Calculated properties

## WTe2 (space group R3m)
r2SCAN+D4 results
formation energy: -0.08 eV per atom
expt.: WTe2 (Pmn21): formation enthalpy -0.131 eV/atom (single crystal, 298.15 K, fluorine combustion calorimetry)

## chalcopyrite AgAlS2 (space group I-42d)
r²SCAN results
bulk modulus: 70 GPa